silicon, nitrogen–carbon complex (N(Si)–C(i)), lowest-energy configuration for each charge state / HSE06 / (0/-1) charge transition level above the VBM at -1.5% hydrostatic volume change: 0.943 eV / (0/-1) charge transition level above the VBM at +1.5% hydrostatic volume change: 0.988 eV / (0/-1) transition level above the valence band maximum under -2% biaxial (001) in-plane strain, for the lowest-energy orientation: 0.831 eV / (0/-1) charge transition level above the VBM at -1% strain under uniaxial stress along [110], most favorable defect orientation: 0.892 eV / (0/-1) charge transition level above the VBM at +1% strain under uniaxial stress along [110], most favorable defect orientation: 0.930 eV
alpha-quartz silica, bismuth-for-silicon substitution (Bi(Si)), lowest-energy configuration for each charge state / HSE06 (remark: a doubtful state; the supercell may bias an open shell's anisotropy; not checked against measurements) / (0/-1) charge transition level above the VBM at -1.5% hydrostatic volume change: 3.263 eV / (0/-1) charge transition level above the VBM at +1.5% hydrostatic volume change: 3.186 eV / thermodynamic transition level ε(0/-1) relative to the valence band maximum under -2% biaxial strain in the (001) plane: 3.398 eV / (0/-1) charge transition level above the VBM at -1% strain under uniaxial stress along [100], most favorable defect orientation: 3.255 eV / (0/-1) charge transition level above the VBM at +1% strain under uniaxial stress along [100], most favorable defect orientation: 3.180 eV
β-Si3N4 in P63/m, interstitial Si, in its lowest form at each charge / HSE06 (remark: the supercell may bias an open shell's anisotropy; not checked against measurements) / (+2/+1) charge transition level above the VBM at -1.5% hydrostatic volume change: 2.196 eV / (+2/+1) charge transition level above the VBM at +1.5% hydrostatic volume change: 2.192 eV / thermodynamic transition level ε(+2/+1) relative to the valence band maximum under -2% biaxial strain in the (001) plane: 2.197 eV / thermodynamic transition level ε(+2/+1) relative to the valence band maximum under +2% biaxial strain in the (001) plane: 2.213 eV / (+2/+1) charge transition level above the VBM at -1% strain under uniaxial stress along [100], most favorable defect orientation: 2.196 eV / (+2/+1) charge transition level above the VBM at +1% strain under uniaxial stress along [100], most favorable defect orientation: 2.208 eV
magnesium oxide, gold-for-magnesium substitution (Au(Mg)), lowest-energy configuration for each charge state / HSE06 (remark: the supercell may bias an open shell's anisotropy; not checked against measurements) / (0/-1) charge transition level above the VBM at -1.5% hydrostatic volume change: 3.475 eV / (0/-1) charge transition level above the VBM at +1.5% hydrostatic volume change: 3.335 eV / (0/-1) transition level above the valence band maximum under -2% biaxial (001) in-plane strain, for the lowest-energy orientation: 3.679 eV / (0/-1) transition level above the valence band maximum under +2% biaxial (001) in-plane strain, for the lowest-energy orientation: 3.331 eV / (0/-1) charge transition level above the VBM at -1% strain under uniaxial stress along [110], most favorable defect orientation: 3.452 eV / (0/-1) charge transition level above the VBM at +1% strain under uniaxial stress along [110], most favorable defect orientation: 3.354 eV